Relaxed structures from a DFT study of the reaction CH3CH(CH3)OH* → CH3C(CH3)OH* + H* on Mo(110) precovered with 8.0 Cl per nm²

They can include metastable forms and reference structures, such as a clean host or a free molecule. Learned potentials proposed many of the starting structures, and made any amorphous part.

A slab (Cl9Mo64), relaxed in rev-vdW-DF2 with the first 32 atoms held:
73
Lattice="10.9074 0 0 -3.6358 10.2836 0 0 0 25" pbc="T T F"
Mo 0 0 6
Mo 2.727 0 6
Mo 5.454 0 6
Mo 8.181 0 6
Mo -0.909 2.571 6
Mo 1.818 2.571 6
Mo 4.545 2.571 6
Mo 7.272 2.571 6
Mo -1.818 5.142 6
Mo 0.909 5.142 6
Mo 3.636 5.142 6
Mo 6.363 5.142 6
Mo -2.727 7.713 6
Mo 0 7.713 6
Mo 2.727 7.713 6
Mo 5.454 7.713 6
Mo 0.909 1.285 8.226
Mo 3.636 1.285 8.226
Mo 6.363 1.285 8.226
Mo 9.089 1.285 8.226
Mo 0 3.856 8.226
Mo 2.727 3.856 8.226
Mo 5.454 3.856 8.226
Mo 8.181 3.856 8.226
Mo -0.909 6.427 8.226
Mo 1.818 6.427 8.226
Mo 4.545 6.427 8.226
Mo 7.272 6.427 8.226
Mo -1.818 8.998 8.226
Mo 0.909 8.998 8.226
Mo 3.636 8.998 8.226
Mo 6.363 8.998 8.226
Mo 7.27 2.563 10.443
Mo 6.374 5.133 10.45
Mo -1.812 5.151 10.433
Mo 0.008 7.738 10.436
Mo 2.721 7.717 10.39
Mo -0.897 10.276 10.402
Mo 1.797 10.278 10.438
Mo 10.88 0.008 10.503
Mo 1.81 2.572 10.484
Mo 4.528 2.576 10.478
Mo 9.987 2.584 10.533
Mo 0.918 5.147 10.461
Mo 3.637 5.125 10.519
Mo -2.722 7.717 10.463
Mo 5.472 7.708 10.505
Mo 4.546 10.281 10.474
Mo 6.404 1.325 12.511
Mo -0.894 6.356 12.503
Mo 0.989 1.213 12.576
Mo 8.119 3.868 12.634
Mo 4.466 6.506 12.557
Mo 1.035 8.932 12.583
Mo 3.605 9.027 12.631
Mo 6.403 8.999 12.634
Mo 3.581 1.265 12.678
Mo -0.019 3.792 12.725
Mo 2.668 3.87 12.687
Mo 5.488 3.907 12.706
Mo 7.232 6.377 12.694
Mo 1.787 6.464 12.657
Mo -1.787 9.067 12.672
Mo 9.061 1.268 12.927
Cl -0.062 1.998 14.634
Cl 7.459 2.33 14.605
Cl 3.994 2.827 14.565
Cl -1.37 5.003 14.554
Cl 5.625 5.68 14.603
Cl 7.803 8.097 14.559
Cl 4.958 9.609 14.622
Cl -0.109 9.728 14.579
Cl 2.019 5.338 14.78
